First-principles data

| Compound | Space group | System | Method | Remark | Result |
|---|---|---|---|---|---|
| IrRhIn2 | Fm-3m | substitutional Co on the Ir site (CoIr), 1/8 substitution | DFT-PBEsol | doubtful | net spin moment of the cell 1.077 μB |
| SrSbS2I | P21/m | - | DFT-PBEsol | - | mean electron mass 0.33 m_e |
| YPd2Bi | P4/mmm | - | DFT-r2SCAN | - | density of states within about 0.4 eV of the Fermi level 0.497 states/eV per atom |
| Pb7S4Se3 | Cm | - | DFT-HSE06 | - | computed widest gap near the Fermi level 0.807 eV; computed gap between filled and empty levels 0.807 eV |
| TiSbSe4 | C2/m | - | HSE06+D3(BJ) | - | computed band gap 0.00 eV |
| Au3AgSn3 | R-3 | (0001) surface plane, 11.5 Å thick film | DFT-HSE06 | doubtful | density of states within about 0.2 eV of the Fermi level 0.308 states/eV per atom |
| SnBiSbTe4 | - | sheet | DFT-HSE06 | - | electron affinity 4.23 eV |
| Rh3Ni | Fmmm | - | r²SCAN+rVV10 | - | volume 12.9 Å³/atom |
| Tl2Pb2Se3 | P-1 | substitutional Hg on the Tl site (HgTl), 1/8 substitution | DFT-r2SCAN | - | lattice constant a 4.355 Å; lattice constant b 6.923 Å; lattice constant c 7.549 Å; mean distance from the doped site to its 7 nearest neighbours 3.364 Å; change in volume per atom -2.243 % |
| OsSbTe | P21/c | (010) surface plane, 9.8 Å thick film | DFT-HSE06 | - | computed band gap 0.00 eV |
| Ca4ZnAl | P4/mmm | neutral Al on the Zn site (AlZn), 24 atoms/cell | DFT-PBEsol | - | density of states within about 0.4 eV of the Fermi level 0.718 states/eV per atom |
| Mg2VI6 | P-31m | two-dimensional crystal, N = 2 layers | HSE12 | - | net moment 0.33 μB/atom |
| Tl2WCl4Br2 | C2/m | (110) surface plane, 11.4 Å thick film | rev-vdW-DF2 | - | work function 4.66 eV |
| ordered In0.5Ga0.5Se0.5Te0.5 | P3m1 | neutral Se vacancy (VSe) (site 2 of 3), 36-atom supercell, referenced to the pure elements | PET-MAD-S 1.6+D3(BJ) (machine-learned potential) | - | defect formation energy 3.45 eV |
| Pt7Cu5 | Pmm2 | neutral Pt vacancy (site 5 of 5), 36-atom cell, Cu-rich | r²SCAN+SOC | doubtful: it includes the strain energy of another functional's geometry | defect formation energy 1.18 eV |
| RuNiAl12 | Amm2 | - | optB88-vdW | - | density of states within about 0.4 eV of the Fermi level 0.407 states/eV per atom |